| formula | symmetry | method | remark | average electron effective mass [m_e] |
|---|---|---|---|---|
| Sc₂AlInN₄ | Cmmm, no. 65 | PBE | doubtful | 0.30 |